First-principles data

r²SCAN gives α-Ga2O3 (R-3c) with Ge on 3.12% of the Ga sites (1.3×10²¹ cm⁻³) (periodic array of neutral dopants, at the undoped r2SCAN lattice, no spin-orbit coupling) (remark: not checked against measurements) a n/N_D of 1.

HSE06-D3(BJ)//r2SCAN+rVV10 with a ωB97M-V cluster correction gives the reaction O-GeH3* + NH3 → O-GeH2(NH2)* + H2 (co-reactant's ligand exchange; following O-H* + Ge2H6 → O-GeH3* + GeH4; the grafted Ge is bonded to one O of the surface; GeH3 = germyl) on hydroxylated α-cristobalite SiO2(101) (single silanols, 4.9 OH/nm²) (cell area 1.63 nm²) (remark: r2SCAN+rVV10 missed its lab check on barriers) an energy barrier relative to the adsorbed reactants of 1.88 eV, a relative energy of the TS (separated reactants = 0) of 1.23 eV and a ΔE‡_rev (adsorbed products → TS) of 1.61 eV.

ωB97M-V/C-PCM//B3LYP-D4 gives the solution-phase reaction CH3C(O)OOH + Ge(GeH3)2(OGeH3)2 → CH3COOH + Ge(GeH3)(OGeH3)3 (solvent: water) (1 M in pure H2O, no dissociation, no explicit solvent waters) (remark: checked against only a few measurements) a free energy of reaction ΔG_r (T = 25 °C) of -380.3 kJ mol⁻¹.

optB88-vdW//rev-vdW-DF2 gives HF adsorbed on Si-terminated Mo3Si(110) precovered with 17.7 F per nm² (supercell area of 1.35 nm²) (remark: the same calculation in rev-vdW-DF2 missed its lab check on clean surfaces; the surface itself rearranges) an adsorption energy, with more negative values meaning stronger binding of -0.21 eV and a weakening of adsorption relative to the clean surface (positive if weaker) of 0.04 eV.

HSE06-D3(BJ)//r2SCAN+rVV10 with a CCSD(T) cluster correction gives the etch step (*Ge)GeH3 + HF(g) → *GeH + GeH3F(g) (HF breaking the last Ge-Ge back bond) on Ge(111) with a single hydrogen atom chemisorbed on each first-layer germanium atom (cell area 1.25 nm²) (remark: not checked against measurements) a pre-reaction adsorption energy (negative = favorable) of -0.14 eV, a reaction energy from separated reactants to separated products of 0.23 eV, an energy change on forming the adsorbed products from the separated reactants of 0.01 eV and a desorption energy E_des of the volatile product of 0.22 eV.

PBEsol on HSE06 geometries gives a Si_C-Cl_C pair in 4H-SiC (4H polytype, charge +2, spin 1/2, on the hexagonal site of C and the quasi-cubic site of C, about Cs symmetry, nucleus: Cl with 4 Si at 2.23 to 2.54 Å, part of the defect, 2.54 Å from the atom with the most spin) (remark: the isotropic part lacks core polarization; in a test radical the isotropic part was over 25% off the all-electron value) a Fermi contact term for ³⁵Cl of 80.4 MHz and a ³⁵Cl dipolar hyperfine constant T (A∥ = a_iso + 2T) of 1.53 MHz.

LAK on r2SCAN geometries predicts that an In atom (neighbours O at 2.01, 2.03, 2.24 and 2.43 Å; nearest metal In at 2.99 Å; 3.12 Å from the defect) with the most spin in its sphere at an O vacancy holding one H (charge 0; as H on metal; the missing O was bonded to 3 In; nearest metals In at 2.1 Å, In at 2.1 Å, In at 2.2 Å, In at 3.1 Å and Zn at 3.5 Å) in a-In-Zn-O (cation ratio In:Zn = 5:1) (remark: a learned potential made the glass; the structure isn't a minimum in HSE06; it may ionize in a larger cell; this form is never the stable one in HSE06) has a s-like net spin within the atom's PAW radius of 0.098 electrons, a p contribution to the atom's net spin in its projector augmented-wave (PAW) sphere of 0.096 electrons and a spin-up minus spin-down d occupation in the atom's PAW sphere of 0.000 electrons.

TASK gives N on O's site with added H near the interface of amorphous Al2O3 on amorphous InGaZnO4 (6.6 Å into the amorphous InGaZnO4 from interface 2) (remark: one site in one model; the passivant doesn't stay bonded at the defect; includes a wider rearrangement of the stack; an unsure charge correction; its depth differs with its charge; the same calculation in HSE06 missed its lab check) a (+6/0) charge transition level above the a-InGaZnO4 VBM of 1.01 eV.

HSE06 predicts that a Zr_Hf-La_Hf pair in o-HfO2 [Pca21] (charge 0, spin 1/2, about C1 symmetry, nucleus: O with 1 O at 2.08 Å and 4 Hf at 2.19 to 2.32 Å, 2.08 Å from the atom with the most spin) (remark: a lower, rearranged state exists; the electron may be partly the host's own) has a Fermi contact hyperfine coupling a_iso of ¹⁷O of -70.9 MHz, an electron–nuclear dipolar coupling constant T for ¹⁷O (A∥ = A_iso + 2T) of -64.6 MHz, a quadrupolar coupling constant χ of oxygen-17 of -6.29 MHz, a nuclear quadrupole coupling asymmetry η of 0.25, a N↑ − N↓ in the atom's Voronoi cell of 0.393 electrons and a spin-up minus spin-down s occupation in the atom's PAW sphere of 0.011 electrons.

RPBE ΔSCF on r2SCAN+rVV10 geometries predicts that a Br atom (in Br4Ti; bonded to Ti, and to Mo of the surface; one of 2 alike) of reacted TiBr4 (split into Br2Ti (on Mo) and 2 × Br (on Mo)) on clean Mo(110) (surface coverage 0.89 nm⁻²) (remark: its lab check passed, but had no case like this; other products may be lower) has a binding energy of the Br 3d5/2 photoemission line (zero at the Fermi level, calibrated using one measured line) of 69.39 eV.

r²SCAN gives P at the Σ5 (310)[001] symmetric tilt grain boundary in bcc W (substituting on the most open W site, one solute atom per 0.79 nm²) (remark: this method missed its lab check) an E_seg relative to a substitutional site in bulk W (negative if bound) of -1.44 eV.

r2SCAN on r2SCAN+rVV10 geometries gives an O atom (in a molecule with no bond to the surface; bonded to C; one of 6 alike) of intact adsorbed dicobalt hexacarbonyl tert-butylacetylene on hydroxylated α-Al2O3(0001), with 15.3 bridging OH per nm² (coverage 0.73 per nm²) a ground-state Bader charge of O of -1.15 e and a range (max − min) of O 1s shifts over like atoms in the initial-state approximation of 0.21 eV.

LDA on r2SCAN+rVV10 geometries predicts that Mn in place of Al at the 180° domain wall on (11-20) in wurtzite AlN (the armchair inversion boundary, charge -1, one defect per 107 Å² of wall, wall moving held flat) (remark: not checked against measurements) has a pristine-wall migration barrier for the same area of wall of 1.946 eV.

harmonic transition-state theory on r2SCAN+rVV10//rev-vdW-DF2 predicts that the surface reaction Rh(cyclo[C(CH2)CHCHCHCH])(chd)(ads) → Rh(chd)(ads) + cyclo[C(CH2)CHCHCHCH](ads) on Rh(100) (chd: 1,3-cyclohexadiene) (remark: the same calculation in rev-vdW-DF2 missed its lab check on barriers; an adsorbate's ring lies on the surface, and has nearly left its metal) has a log10 of the forward rate coefficient in s⁻¹ at 200 °C of 11.1, a log10 of the forward rate coefficient in s⁻¹ at 300 °C of 11.4 and a log10 of the forward rate coefficient in s⁻¹ at 400 °C of 11.5.

rev-vdW-DF2 gives the band of the Si-N stretch of NH2 bonded to Si (one mode per cell) at the reacting site before the step N-Hf(NH2)(NMe2)2* + NH3 → N-Hf(NH2)2(NMe2)* + HNMe2 (earlier: Hf(NMe2)4 binds at N-H and loses NMe2 as HNMe2, then NH3 replaces the grafted group's NMe2 with NH2, releasing HNMe2) on (0001) face of beta-Si3N4 carrying 6.0 NH2 sites and 6.0 NH sites per nm² (1.5 nm² surface cell) (remark: not checked against measurements) an IR intensity per cell with the field normal to the surface of 6.7 km/mol.

HSE06 (partly with r2SCAN force constants) + T-matrix and Boltzmann transport predicts that Ag on In's site in ZnInGaO4 [R3m] (ordered model, neutral, 2 unpaired electrons, 1e20 defects/cm³) (remark: the same calculation in r2SCAN missed its lab check; leaves out scattering by the defect's spin or reorientation; the change in the bonds probably reaches beyond the atoms calculated; the real, disordered material conducts heat much less well) has an average inverse phonon lifetime due to defects at 0.5 THz of 0.0099 ns⁻¹, an average inverse phonon lifetime due to defects at 1 THz of 0.16 ns⁻¹, an average inverse phonon lifetime due to defects at 1.5 THz of 0.97 ns⁻¹, an average inverse phonon lifetime due to defects at 2 THz of 2.4 ns⁻¹, an average inverse phonon lifetime due to defects at 3 THz of 56 ns⁻¹ and an average inverse phonon lifetime due to defects at 4 THz of 11 ns⁻¹.